Calculated properties

| Formula | Case | Functional | Remark | Result |
|---|---|---|---|---|
| normally bonded Ge-Ge pair close to the interface in GeO₂-on-Ge(001) model 2 | 0.0 Å into the Ge from interface 1, total charge 0, reaction: Ge-Ge + H2O → Ge-OH + H-Ge | HSE06 | one path at one site in one model; the bonds that change differ from those named; not checked against measurements | forward activation energy 1.85 eV; back-reaction barrier, Eb,rev 1.08 eV; energy of the final state relative to the initial state 0.78 eV |
| Si_2O≡Si dangling bond near the Si(001)/Al₂O₃ interface | 0.6 Å into the Si from interface 2, the lower (001) face of Si against Al2O3, total charge 0, reaction: Si-H + HF → Si-F + H2 | r2SCAN+rVV10 | one path at one site in one model; not checked against measurements | forward activation energy 0.46 eV; back-reaction barrier, Eb,rev 1.65 eV; energy of the final state relative to the initial state -1.19 eV |
| SiO2 on Si0.5Ge0.5(001) strained to Si | Si dangling bond (backed by two Si and one Ge, a centre of the Pb family) near the interface, 0.9 Å into the Si0.5Ge0.5 from interface 1, total charge 0, reaction: Si• + HCl → Si-Cl + H | LC-ωPBE | one path at one site in one model; a route with other bond changes is lower; the released atom ends up bonded, not free; not checked against measurements | forward activation energy 0.82 eV |
| near-interfacial As-centered dangling bond (back-bond atoms: 2 Ga) in Al₂O₃-covered, As-terminated GaAs(001) | 0.7 Å into the GaAs from interface 1, the upper As-terminated (001) face of GaAs against Al2O3, total charge 0, reaction: among the atoms of As• + NH3, a step that breaks As-As, Al-N and N-H and forms As-N, As-H and Al-N | HISS | one path at one site in one model; a more direct path may be much lower; the dangling bond's spin starts on another atom; more than one step, with one saddle converged; not checked against measurements | forward activation energy 2.92 eV; back-reaction barrier, Eb,rev 2.09 eV |